Computed values

According to r2SCAN, InGaTeS₅ (P1) has a formation energy of -0.42 eV per atom.
According to PBEsol, the (100) surface of Cu2CdGeS4 (I-42m) (10.9 Å film) has an ionization potential of 5.89 eV.
At the PBEsol level, an In atom occupying a Si lattice site (In_Si) in reidite (ZrSiO₄) (1 of 10 replaced) shows a net spin moment of the cell of 0.996 μB and a largest spin moment on one atom of 0.073 μB.
At the r2SCAN level, BaVNiP₂(100) surface (I-4m2) (slab thickness = 7.7 Å) shows a net magnetic moment of 0.25 μB per atom.